{"formula": "a-Al2O3 with a surface OH coverage of 7.2 per nm²", "case": "reaction O-H* + MoO2Cl2 → O-MoO2Cl* + HCl at a full inhibitor layer of dichlorodimethylsilane (bound by SiMe2Cl2 + H* → SiC2H6Cl* + HCl; 3.6 per nm²), less one molecule per cell,, 1.11 nm² periodic slab, gas held at 10 Pa", "xc": "transition-state theory on r²SCAN+rVV10", "remark": "not checked against measurements; one patch of a glass that a learned potential made; the slab has a lower form; with estimated vibrations", "log10 of the net rate per site in s⁻¹, ignoring competing reactions (250 °C)": -7.7, "log10 of the net rate per site in s⁻¹, ignoring competing reactions (400 °C)": -6.2, "log10 of the net rate per site in s⁻¹, ignoring competing reactions (550 °C)": -5.3}
{"formula": "reaction MoH2(g) → MoH(g) + H(g)", "xc": "r²SCAN-D4//ωB97X-D3(BJ)", "remark": "not checked against measurements", "bond dissociation energy at 0 K [eV]": 2.37}
{"formula": "Sc-doped layered hexagonal GaN (41.7% of cation sites, layers held flat)", "case": "in-plane cell vectors of the wurtzite phase's (0001) plane scaled by +2% biaxial strain, one special quasi-random Ga28Sc20N48 cell", "xc": "DFT-LDA", "remark": "the same calculation in HSE06 missed its lab check", "calculated band gap (counting any defect levels) [eV]": 1.65}
{"formula": "zircon-type ZrSiO4", "case": "In replacing Zr (InZr)", "xc": "r²SCAN", "Bader charge of the In atom (defect charge -1) [e]": 2.13}
{"formula": "gas-phase negative-ion formation process BiO + e⁻ → O⁻ + Bi", "xc": "CCSD(T)//ωB97X-D3(BJ)", "remark": "not checked against measurements", "thermochemical threshold energy at 0 K [eV]": 2.23}
{"formula": "O vacancy with added N near the amorphous Al2O3/amorphous InGaZnO4 interface", "case": "6.4 Å from interface 1 on the amorphous InGaZnO4 side", "xc": "HISS", "remark": "one site in one model; the defect moves or rebonds away from this site; a lower structure may be missing; includes a wider rearrangement of the stack; not checked against measurements", "passivation reaction energy (negative if exothermic) exchanging atoms with N2 molecules (Fermi level at mid-gap of amorphous InGaZnO4) [eV]": 1.18, "passivation reaction energy (negative if exothermic) from NH3, releasing 3/2 H2 (Fermi level at mid-gap of amorphous InGaZnO4) [eV]": 2.41}
{"formula": "wurtzite Al0.67Sc0.33N with Be on 6.25% of the cation sites and compensating vacancies on 2.08% of the N sites", "case": "stress-free, one quasi-random Al29Sc16Be3N47 cell", "xc": "DFT-LDA", "static permittivity perpendicular to c (at fixed strain)": 10.20, "static permittivity along c (at fixed strain)": 14.36}
{"formula": "rutile-type TiO2", "case": "(110) film strained 50% of the way to the lattice of WO2, space group Imma", "xc": "r²SCAN+rVV10", "remark": "not checked against measurements", "mean bond length of Ti [Å]": 1.939, "shortest bond of Ti [Å]": 1.849, "effective coordination number of Ti": 5.7, "largest displacement of Ti from its ideal site [Å]": 0.16, "largest displacement of O from its ideal site [Å]": 0.01}
{"formula": "gas-phase reaction Ti(NEtMe)(OMe)3 → Ti(OMe)3 + NEtMe", "xc": "PBE0-D3(BJ)", "remark": "not checked against measurements", "bond dissociation enthalpy at 298 K [kJ/mol]": 278.4, "reaction entropy at 298 K and 1 bar [J/(mol K)]": 221}
{"formula": "bilayer of H-MoSTe (S-Mo-Te from the bottom) on MoSe2 sliding from AbA BcB to AbA CaC stacking", "case": "sites labeled bottom to top, uppercase for anions and lowercase for cations, strained to the same lattice parameter", "xc": "DFT-LDA", "remark": "not checked against measurements", "lattice constant [Å]": 3.268, "change in the electrostatic potential step (vacuum above minus below) [mV]": 197.3, "switchable 2D polarization (half the magnitude of the change in the vertical dipole per area) [pC/m]": 0.873, "sliding barrier (out of AbA BcB stacking) [meV per unit cell]": 29.08, "sliding barrier per area (out of AbA BcB stacking) [meV/Å²]": 3.145, "sliding barrier (out of AbA CaC stacking) [meV per unit cell]": 16.26}
{"formula": "Hf0.5Zr0.5O2 in the monoclinic P21/c phase, Al substituting on 12.5% of cation sites and F on 6.25% of anion sites", "case": "unstressed, disorder represented by a single Hf14Zr14Al4O60F4 quasirandom cell", "xc": "HSE", "remark": "not checked against measurements", "calculated band gap (counting any defect levels) [eV]": 5.65}
{"formula": "(2×1) Si(100) with Br on every dimer atom, one each", "case": "etch step (*Si)SiBr3 + *Si-Br → *Si-*Si + SiBr4(g), where the two that stay were already bonded before the step (SiBr4 leaving, with a neighbour's Br; once the site has reacted with 2 HBr), 1.18 nm² surface cell", "xc": "transition-state theory on rev-vdW-DF2//r²SCAN+rVV10", "remark": "r2SCAN+rVV10 missed its lab check on barriers; includes the strain of a crowded layer; its electronic state is in doubt", "log10 of the rate constant of crossing the barrier in s⁻¹ (25 °C)": 5.8, "log10 of the rate constant of crossing the barrier in s⁻¹ (250 °C)": 9.3, "log10 of the rate constant of crossing the barrier in s⁻¹ (600 °C)": 11.1}
{"formula": "adsorbed layer of N atoms on Si-terminated NbSi2(10-12)", "case": "surface cell area 1.53 nm²", "xc": "rev-vdW-DF2", "remark": "the surface itself rearranges; at best metastable in rev-vdW-DF2", "work function (12.4 per nm²) [eV]": 5.02, "mean Bader charge per adsorbate (12.4 per nm²) [e]": -1.97}
{"formula": "gas-phase reaction PdCp(allyl) + NH3 → Pd(allyl)(NH2) + CpH", "xc": "r²SCAN-D4//PBE0-D3(BJ)", "remark": "not checked against measurements", "reaction enthalpy at 298 K [kJ/mol]": 124.3}
{"formula": "amorphous mixed oxide of indium, gallium and zinc in the atomic proportions 5:1:6", "case": "O atom (bonded to 2 In and 1 Zn; 3.30 Å from the defect) at an O vacancy (charge 0; the missing O was bonded to 1 In, 1 Ga and 2 Zn; nearest metals Ga at 1.7 Å, In at 1.8 Å, Zn at 1.9 Å, Zn at 2.8 Å and Zn at 2.9 Å)", "xc": "HSE06 on r²SCAN geometries", "remark": "such values missed their lab check; a learned potential made the glass", "quadrupole coupling C_Q of ¹⁷O [MHz]": 4.18}
{"formula": "the gas-phase reaction Al(CH3CH(CH3)O)Cl2 → AlHCl2 + CH3C(CH3)O", "xc": "CCSD(T)//PBE0-D3(BJ)", "remark": "the same calculation in ωB97M-V missed its lab check on main-group barriers; the saddle lies below the separated products", "activation enthalpy at 298 K (one step) [kJ/mol]": 127.5}
{"formula": "tantalum silicide TaSi2", "sg": "No. 180", "case": "vacancy-assisted Zn migration, replacing silicon, with a silicon-site vacancy as its partner", "xc": "optB86b-vdW on r²SCAN geometries", "remark": "not checked against measurements; activation energies built on it missed their lab check", "migration barrier (within the (001) plane) [eV]": 0.73, "upper bound on the migration barrier (in all three dimensions) [eV]": 0.81, "top of the highest hop in which the guest moves (above the lowest guest-vacancy pair) [eV]": 0.73}
{"formula": "the aqueous conversion of [Ti(C6H5O3)(OH)3(H2O)] (distorted octahedral, singlet, ligand bound by 1 carbonyl O and 1 phenolic O) to [Ti(C6H5O3)(OH)3] (trigonal bipyramidal, singlet, ligand bound by 1 carbonyl O and 1 phenolic O)", "case": "balanced by liquid water; ligand, in any protonation state: maltolate", "xc": "ωB97M-V/SMD//B3LYP-D4 with no outer waters", "remark": "not checked against measurements", "standard Gibbs energy change at 25 °C [kJ/mol]": -0.6}
{"formula": "LaCl3 surface with (10-10) orientation", "case": "reaction La* + 3 Cl* + THF(g) → La vacancy + LaCl3(THF)(g) at a top La atom (originally bonded to 8 Cl), 1.96 nm² surface cell", "xc": "RPBE//r²SCAN+rVV10", "remark": "not checked against measurements", "overall reaction energy per atom removed [eV]": 1.34}
{"formula": "pair of neutral P and Ni atoms in vacuum", "case": "lowest state identified, atoms colliding head-on, vs. initial relative kinetic energy", "xc": "scalar-relativistic MP2", "remark": "not checked against measurements; less sure, as one determinant describes the pair poorly; far from CCSD(T), as second order isn't enough", "distance of closest approach (at 1 eV) [Å]": 1.514, "distance of closest approach (at 3 eV) [Å]": 1.422}
{"formula": "reaction MoF* → Mo* + F* on Mo/N-terminated β-Mo2N(001)", "xc": "RPBE//rev-vdW-DF2", "remark": "this method puts whole depositions too far uphill", "reaction energy (each species adsorbed separately) [eV]": 0.84}
{"formula": "Al(CH3CH(CH2)CH3)Cl2 fragment on the aluminum/Ir-terminated IrAl(110) surface", "xc": "rev-vdW-DF2", "longest Al-Cl bond length within the adsorbate [Å]": 2.34}
{"formula": "formation of RhH(CH2CHCH2)I(CO) from Rh(CH2CHCH2)(CO) and HI by gas-phase oxidative addition", "xc": "collision theory for hard spheres 5 Å across", "remark": "not checked against measurements; no saddle was found, and the real rate may be far lower; may be far slower at low pressure", "log10 of an upper bound on the rate constant in cm³ molecule⁻¹ s⁻¹ (100 °C, high-pressure limit)": -9.6, "log10 of an upper bound on the rate constant in cm³ molecule⁻¹ s⁻¹ (200 °C, high-pressure limit)": -9.5, "log10 of an upper bound on the rate constant in cm³ molecule⁻¹ s⁻¹ (300 °C, high-pressure limit)": -9.5, "log10 of an upper bound on the rate constant in cm³ molecule⁻¹ s⁻¹ (400 °C, high-pressure limit)": -9.5}
{"formula": "Ru(0001), with a full layer of H in fcc hollows versus methylated amorphous SiO2 (a model of SiOCH), with 2.8 Si-CH3 and 1.4 OH per nm²", "case": "initial uptake of bis(ethylcyclopentadienyl)ruthenium after the inhibitor (dimethylamino)trimethylsilane (100 Pa; a layer with a one-molecule gap in each cell wherever it stays, which leaves SiOCH with none), 10 Pa precursor partial pressure", "xc": "transition-state theory on rev-vdW-DF2//r²SCAN+rVV10 (no better than guessing on published processes)", "remark": "this method missed its lab check on sticking probabilities; first steps on ideal surfaces, not a film's selectivity; one patch of a glass that a learned potential made; the slab may have a lower form; this approach missed its lab check on selectivity; uptake on H-covered Ru may be too high; uptake on SiOCH may be too high", "log10 of the uptake rate on H-covered Ru over that on SiOCH (250 °C)": 4.6, "log10 of the uptake rate on H-covered Ru over that on SiOCH (350 °C)": 3.2}
{"formula": "V_O in a-Ga-Zn-O (Ga:Zn = 1:1)", "case": "sample #2 (162 atoms), Fermi level at the CBM, relative to ½O2", "xc": "DD-PBE0", "remark": "a learned potential made the glass; not checked against measurements", "formation energy at the most stable site (charge +2) [eV]": 3.77, "formation energy at the most stable site (charge 0) [eV]": 3.15}
{"formula": "amorphous In-Ga mixed oxide with a molar In-to-Ga ratio of 3:1", "case": "O atom (bonded to 3 In; 3.07 Å from the defect) (the higher in coupling of 2 such) at interstitial H (charge -1; as H on metal; nearest metals In at 1.9 Å, In at 2.0 Å, Ga at 3.0 Å, In at 3.1 Å and In at 3.4 Å)", "xc": "HSE06 on r²SCAN geometries", "remark": "such values missed their lab check; a learned potential made the glass; usually not the lowest form at this charge; includes a lasting rearrangement of the glass", "quadrupole coupling C_Q of ¹⁷O [MHz]": 5.72}
{"formula": "dissociative (e,2e) ionization of gas-phase BH2(AsH3) to AsH3⁺ and neutral BH2", "xc": "ωB97M-V//ωB97X-D3(BJ)", "remark": "not checked against measurements; the neutral has a lower form", "thermochemical threshold energy at 0 K [eV]": 10.75}
{"formula": "zinc blende Ga0.75Sc0.25N with Al on 50% of the cation sites", "case": "stress-free, one quasi-random Al24Sc12Ga12N48 cell", "xc": "GGA-PBEsol", "remark": "not checked against measurements", "energy relative to the wurtzite phase [meV per formula unit]": 70.2}
{"formula": "gaseous Pd(hfac)2⁺", "case": "doublet, cation of: bis(hexafluoroacetylacetonato)palladium", "xc": "ωB97X-D3(BJ)", "zero-point energy [eV]": 3.700}
{"formula": "gas-phase reaction Se(OSiMe3)2 → Se(OSiMe3) + OSiMe3", "xc": "ωB97M(2)//PBE0-D3(BJ)", "remark": "not checked against measurements", "bond dissociation enthalpy at 298 K [kJ/mol]": 304.1}
{"formula": "gas-phase dissociative electron attachment e⁻ + SeCl(OMe) → Se(OMe)⁻ + Cl", "xc": "B2GP-PLYP-D3(BJ)//ωB97X-D3(BJ)", "remark": "not checked against measurements", "thermochemical threshold energy at 0 K [eV]": 0.79}
{"formula": "an O vacancy with added 2 H near the interface of amorphous HfO2 on amorphous InGa3Zn2O8", "case": "2.5 Å into the amorphous InGa3Zn2O8 from interface 1", "xc": "HISS", "remark": "one site in one model; one charge is only metastable; the glass itself may hold the carrier; includes a wider rearrangement of the stack; the same calculation in HSE06 missed its lab check", "transition level above valence band of amorphous InGa3Zn2O8 (+2/0) [eV]": 4.27}